Calculated properties

crystal & space group & functional & volume after relaxation with a machine learning potential [Å³/atom] & MLIP formation energy (MLIP-relaxed structures) [eV per atom] & MLIP energy above competing phases (MLIP-relaxed structures) [meV atom⁻¹] \\
\hline
Ba5NiCuAg3 & Cmc21 & the learned potential PET-OMATPES, at its own relaxed structure and not DFT's & 34.05 & -0.200 & 34 \\
BaC6La2 & Fmmm, orthorhombic & the learned potential PET-MAD, at its own relaxed structure and not DFT's & 19.27 & -0.265 & -6 \\
Al2CuNi & Fm-3m, cubic & the learned potential PET-OMATPES, at its own relaxed structure and not DFT's & 12.23 & -0.458 & 20 \\
Li2Al2MoN4 & P3m1 & the learned potential PET-MAD, at its own relaxed structure and not DFT's & 9.52 & -1.021 & 135 \\
B2IrPt2 & P63/mmc, hexagonal & the learned potential PET-MAD, at its own relaxed structure and not DFT's & 12.00 & -0.218 & 65 \\